First-principles data

Formula  System  Method  Remark  Result
cubic gallium monoarsenide  point defect Bᵢ, charge +1  DFT (PBEsol)  from a small supercell, whose images affect the defect strongly  distance between B and its nearest Ga neighbour 1.99 angstrom; k_stretch(B–Ga) for the nearest Ga 12.7 eV/Å²; d_B–As (3 nearest As) 2.12 angstrom; k_stretch(B–As) for the 3 nearest As atoms 6.0 eV/Å²
cubic gallium monophosphide  point defect B_{P}, charge -2  HSE06 hybrid DFT  -  d_B–Ga (4 nearest Ga) 2.07 angstrom; k_stretch(B–Ga) for the 4 nearest Ga atoms 8.4 eV/Å²